Simulation summary

Formula & Symmetry & Functional & Remark & Formation energy [eV/atom] \\
\hline
CaCuSi & P-62m, hexagonal & PBE & - & -0.26 \\
SrPd₂As₂ & P4/nmm, tetragonal & PET-OMat-S (machine-learned potential) & - & -0.77 \\
Cu₃Bi₃Sn₂ & P4mm, tetragonal & r2SCAN & - & 0.31 \\
TaNbO₄ & Cmmm, orthorhombic & PBEsol & - & -2.64 \\
AlBN₂ & C2/m, monoclinic & PET-OMAD-S (machine-learned potential) & doubtful: it includes the strain energy of another functional's geometry & -0.87 \\
NaSbSeTe & P3m1 & PBE & doubtful: it relaxed to a cell whose proportions differ from the given one's by over 8% & -0.39 \\
NaLaHf₂O₆ & I-42m, tetragonal & BLYP & - & -3.46 \\
GeGa₂Sb₂Se₇ & P3m1, trigonal & rVV10 & - & -0.30 \\